DFT results

When Nb3Ir (space group Pm-3n) (r2SCAN structure) is calculated with HSE06, the ballistic-limit conductance per cross-sectional area, current crossing the (001) plane is 0.437 ×10¹⁵ S/m², the ballistic-limit conductance per cross-sectional area, current crossing the (110) plane is 0.449 ×10¹⁵ S/m² and the ballistic-limit conductance per cross-sectional area, current crossing the (111) plane is 0.467 ×10¹⁵ S/m².

When CaCu5-type LaCu5 (structure optimized with r2SCAN) is calculated with HSE06, the ballistic-limit conductance per cross-sectional area, current crossing the (0001) plane is 0.929 ×10¹⁵ S/m², the ballistic-limit conductance per cross-sectional area, current crossing the (10-10) plane is 0.574 ×10¹⁵ S/m², the ballistic-limit conductance per cross-sectional area, current crossing the (11-20) plane is 0.582 ×10¹⁵ S/m² and the ballistic-limit conductance per cross-sectional area, current crossing the (10-11) plane is 0.849 ×10¹⁵ S/m².

We ran PBEsol on Mo2IrB2 (space group Pnnm) (r2SCAN structure, axes c < a < b) and found that its ballistic-limit conductance per cross-sectional area, current crossing the (111) plane is 0.473 ×10¹⁵ S/m².

When LaNi2Sn2 (space group I4/mmm, no. 139) (structure optimized with r2SCAN) is calculated with LAK, the ballistic-limit conductance per cross-sectional area, current crossing the (001) plane is 0.637 ×10¹⁵ S/m², the ballistic-limit conductance per cross-sectional area, current crossing the (100) plane is 0.564 ×10¹⁵ S/m², the ballistic-limit conductance per cross-sectional area, current crossing the (110) plane is 0.557 ×10¹⁵ S/m², the ballistic-limit conductance per cross-sectional area, current crossing the (101) plane is 0.606 ×10¹⁵ S/m² and the ballistic-limit conductance per cross-sectional area, current crossing the (111) plane is 0.579 ×10¹⁵ S/m².

We ran r2SCAN on LaPd2Si2 (space group I4/mmm, no. 139) (remark: not checked against measurements) and found that its ballistic-limit conductance per cross-sectional area, current crossing the (001) plane is 0.735 ×10¹⁵ S/m², its ballistic-limit conductance per cross-sectional area, current crossing the (100) plane is 0.524 ×10¹⁵ S/m², its ballistic-limit conductance per cross-sectional area, current crossing the (110) plane is 0.514 ×10¹⁵ S/m², its ballistic-limit conductance per cross-sectional area, current crossing the (101) plane is 0.585 ×10¹⁵ S/m², its ballistic-limit conductance per cross-sectional area, current crossing the (111) plane is 0.545 ×10¹⁵ S/m² and its orientation-averaged ballistic conductance per unit area is 0.615 ×10¹⁵ S/m².

When YNiGe3 (space group Cmmm, no. 65) (after r2SCAN structural relaxation, unit cell with a < c < b) is calculated with r2SCAN, the ballistic-limit conductance per cross-sectional area, current crossing the (001) plane is 0.415 ×10¹⁵ S/m², the ballistic-limit conductance per cross-sectional area, current crossing the (100) plane is 0.448 ×10¹⁵ S/m², the ballistic-limit conductance per cross-sectional area, current crossing the (010) plane is 0.197 ×10¹⁵ S/m², the ballistic-limit conductance per cross-sectional area, current crossing the (110) plane is 0.441 ×10¹⁵ S/m², the ballistic-limit conductance per cross-sectional area, current crossing the (101) plane is 0.400 ×10¹⁵ S/m² and the ballistic-limit conductance per cross-sectional area, current crossing the (011) plane is 0.409 ×10¹⁵ S/m².

When LaCuSi (space group P63/mmc) (r2SCAN structure) is calculated with r²SCAN+SOC, the ballistic-limit conductance per cross-sectional area, current crossing the (0001) plane is 0.113 ×10¹⁵ S/m², the ballistic-limit conductance per cross-sectional area, current crossing the (10-10) plane is 0.217 ×10¹⁵ S/m², the ballistic-limit conductance per cross-sectional area, current crossing the (11-20) plane is 0.218 ×10¹⁵ S/m² and the ballistic-limit conductance per cross-sectional area, current crossing the (10-11) plane is 0.208 ×10¹⁵ S/m².

When Y4C5 (space group Pbam, no. 55) (after r2SCAN structural relaxation, unit cell with c < a < b) is calculated with r²SCAN+SOC, the ballistic-limit conductance per cross-sectional area, current crossing the (001) plane is 0.395 ×10¹⁵ S/m², the ballistic-limit conductance per cross-sectional area, current crossing the (100) plane is 0.289 ×10¹⁵ S/m², the ballistic-limit conductance per cross-sectional area, current crossing the (010) plane is 0.308 ×10¹⁵ S/m², the ballistic-limit conductance per cross-sectional area, current crossing the (110) plane is 0.310 ×10¹⁵ S/m², the ballistic-limit conductance per cross-sectional area, current crossing the (101) plane is 0.392 ×10¹⁵ S/m² and the ballistic-limit conductance per cross-sectional area, current crossing the (011) plane is 0.399 ×10¹⁵ S/m².

We ran r²SCAN+SOC on La2Zn5Pb (space group Cmcm, no. 63) (after r2SCAN structural relaxation, unit cell with a < c < b) and found that its ballistic-limit conductance per cross-sectional area, current crossing the (111) plane is 0.349 ×10¹⁵ S/m².

When CaAl2Si2 (space group P-3m1, no. 164) (structure optimized with r2SCAN) is calculated with r2SCAN, the ballistic-limit conductance per cross-sectional area, current crossing the (0001) plane is 0.0449 ×10¹⁵ S/m², the ballistic-limit conductance per cross-sectional area, current crossing the (10-10) plane is 0.0726 ×10¹⁵ S/m², the ballistic-limit conductance per cross-sectional area, current crossing the (11-20) plane is 0.0739 ×10¹⁵ S/m² and the ballistic-limit conductance per cross-sectional area, current crossing the (10-11) plane is 0.0685 ×10¹⁵ S/m².

We ran r²SCAN+SOC on Cu3Au-type PtCu3 (remark: not checked against measurements) and found that its ballistic-limit conductance per cross-sectional area, current crossing the (001) plane is 0.799 ×10¹⁵ S/m², its ballistic-limit conductance per cross-sectional area, current crossing the (110) plane is 0.860 ×10¹⁵ S/m², its ballistic-limit conductance per cross-sectional area, current crossing the (111) plane is 0.875 ×10¹⁵ S/m² and its orientation-averaged ballistic conductance per unit area is 0.844 ×10¹⁵ S/m².

When V2CAs (space group P63/mmc, no. 194) (structure optimized with r2SCAN) is calculated with HSE06, the ballistic-limit conductance per cross-sectional area, current crossing the (0001) plane is 0.722 ×10¹⁵ S/m², the ballistic-limit conductance per cross-sectional area, current crossing the (10-10) plane is 0.542 ×10¹⁵ S/m², the ballistic-limit conductance per cross-sectional area, current crossing the (11-20) plane is 0.535 ×10¹⁵ S/m² and the ballistic-limit conductance per cross-sectional area, current crossing the (10-11) plane is 0.548 ×10¹⁵ S/m².

When Pd5ZnSe (space group P4/mmm, no. 123) (structure optimized with r2SCAN) is calculated with HSE06, the ballistic-limit conductance per cross-sectional area, current crossing the (001) plane is 0.285 ×10¹⁵ S/m², the ballistic-limit conductance per cross-sectional area, current crossing the (100) plane is 0.212 ×10¹⁵ S/m², the ballistic-limit conductance per cross-sectional area, current crossing the (110) plane is 0.213 ×10¹⁵ S/m², the ballistic-limit conductance per cross-sectional area, current crossing the (101) plane is 0.237 ×10¹⁵ S/m² and the ballistic-limit conductance per cross-sectional area, current crossing the (111) plane is 0.225 ×10¹⁵ S/m².

We ran HSE06 on LaRh3Si2 (space group P6/mmm, no. 191) (structure optimized with r2SCAN) and found that its ballistic-limit conductance per cross-sectional area, current crossing the (0001) plane is 0.636 ×10¹⁵ S/m², its ballistic-limit conductance per cross-sectional area, current crossing the (10-10) plane is 0.220 ×10¹⁵ S/m², its ballistic-limit conductance per cross-sectional area, current crossing the (11-20) plane is 0.220 ×10¹⁵ S/m² and its ballistic-limit conductance per cross-sectional area, current crossing the (10-11) plane is 0.537 ×10¹⁵ S/m².

We ran r²SCAN+SOC on hexagonal Nb5Ge3 (structure optimized with r2SCAN) and found that its ballistic-limit conductance per cross-sectional area, current crossing the (0001) plane is 0.290 ×10¹⁵ S/m², its ballistic-limit conductance per cross-sectional area, current crossing the (10-10) plane is 0.206 ×10¹⁵ S/m², its ballistic-limit conductance per cross-sectional area, current crossing the (11-20) plane is 0.208 ×10¹⁵ S/m² and its ballistic-limit conductance per cross-sectional area, current crossing the (10-11) plane is 0.268 ×10¹⁵ S/m².

When ZrOs (space group Pm-3m, no. 221) (structure optimized with r2SCAN) is calculated with HSE06, the ballistic-limit conductance per cross-sectional area, current crossing the (001) plane is 0.309 ×10¹⁵ S/m², the ballistic-limit conductance per cross-sectional area, current crossing the (110) plane is 0.314 ×10¹⁵ S/m² and the ballistic-limit conductance per cross-sectional area, current crossing the (111) plane is 0.317 ×10¹⁵ S/m².

We ran LAK on Li2RhGa (space group F-43m) (r2SCAN structure) and found that its ballistic-limit conductance per cross-sectional area, current crossing the (001) plane is 0.819 ×10¹⁵ S/m², its ballistic-limit conductance per cross-sectional area, current crossing the (110) plane is 0.775 ×10¹⁵ S/m² and its ballistic-limit conductance per cross-sectional area, current crossing the (111) plane is 0.777 ×10¹⁵ S/m².

We ran LAK on Pt2Al3 (space group P-3m1, no. 164) (remark: not checked against measurements) and found that its ballistic-limit conductance per cross-sectional area, current crossing the (0001) plane is 0.315 ×10¹⁵ S/m², its ballistic-limit conductance per cross-sectional area, current crossing the (10-10) plane is 0.482 ×10¹⁵ S/m², its ballistic-limit conductance per cross-sectional area, current crossing the (11-20) plane is 0.485 ×10¹⁵ S/m², its ballistic-limit conductance per cross-sectional area, current crossing the (10-11) plane is 0.437 ×10¹⁵ S/m² and its orientation-averaged ballistic conductance per unit area is 0.434 ×10¹⁵ S/m².

When LaNi2Al3 (space group Cmcm, no. 63) (crystal structure from r²SCAN, lattice constants ordered c < b < a) is calculated with r²SCAN+SOC, the ballistic-limit conductance per cross-sectional area, current crossing the (111) plane is 0.358 ×10¹⁵ S/m².

When CaCu5 (space group P6/mmm) is calculated with HSE06 (remark: not checked against measurements), the ballistic-limit conductance per cross-sectional area, current crossing the (0001) plane is 0.943 ×10¹⁵ S/m², the ballistic-limit conductance per cross-sectional area, current crossing the (10-10) plane is 0.648 ×10¹⁵ S/m², the ballistic-limit conductance per cross-sectional area, current crossing the (11-20) plane is 0.662 ×10¹⁵ S/m², the ballistic-limit conductance per cross-sectional area, current crossing the (10-11) plane is 0.871 ×10¹⁵ S/m² and the orientation-averaged ballistic conductance per unit area is 0.779 ×10¹⁵ S/m².

We ran r2SCAN on C15 HfMo2 (remark: not checked against measurements) and found that its ballistic-limit conductance per cross-sectional area, current crossing the (001) plane is 0.614 ×10¹⁵ S/m², its ballistic-limit conductance per cross-sectional area, current crossing the (110) plane is 0.622 ×10¹⁵ S/m², its ballistic-limit conductance per cross-sectional area, current crossing the (111) plane is 0.607 ×10¹⁵ S/m² and its orientation-averaged ballistic conductance per unit area is 0.620 ×10¹⁵ S/m².

When CaAuIn2 (space group Cmcm, no. 63) (after r2SCAN structural relaxation, unit cell with a < c < b) is calculated with HSE06, the ballistic-limit conductance per cross-sectional area, current crossing the (001) plane is 0.353 ×10¹⁵ S/m², the ballistic-limit conductance per cross-sectional area, current crossing the (100) plane is 0.409 ×10¹⁵ S/m², the ballistic-limit conductance per cross-sectional area, current crossing the (010) plane is 0.318 ×10¹⁵ S/m², the ballistic-limit conductance per cross-sectional area, current crossing the (110) plane is 0.400 ×10¹⁵ S/m², the ballistic-limit conductance per cross-sectional area, current crossing the (101) plane is 0.401 ×10¹⁵ S/m² and the ballistic-limit conductance per cross-sectional area, current crossing the (011) plane is 0.355 ×10¹⁵ S/m².

When Al3Ir (space group P63/mmc, no. 194) is calculated with PBEsol (remark: not checked against measurements; the lattice has imaginary phonons at 295 K in one or more functionals), the ballistic-limit conductance per cross-sectional area, current crossing the (0001) plane is 0.400 ×10¹⁵ S/m², the ballistic-limit conductance per cross-sectional area, current crossing the (10-10) plane is 0.266 ×10¹⁵ S/m², the ballistic-limit conductance per cross-sectional area, current crossing the (11-20) plane is 0.272 ×10¹⁵ S/m², the ballistic-limit conductance per cross-sectional area, current crossing the (10-11) plane is 0.302 ×10¹⁵ S/m² and the orientation-averaged ballistic conductance per unit area is 0.317 ×10¹⁵ S/m².

When TaRhGe (space group Pnma) (r2SCAN structure, axes b < a < c) is calculated with HSE06, the ballistic-limit conductance per cross-sectional area, current crossing the (111) plane is 0.112 ×10¹⁵ S/m².